{"formula": "rhombohedral La4Ni3O12", "sg": "R-3", "xc": "HSE", "calculated minimum vertical gap between the valence and conduction bands [eV]": 2.14}
{"formula": "hexagonal YAl4N5", "sg": "P63mc", "xc": "HSE", "calculated minimum vertical gap between the valence and conduction bands [eV]": 3.82, "calculated E_g (with SOC) [eV]": 3.75}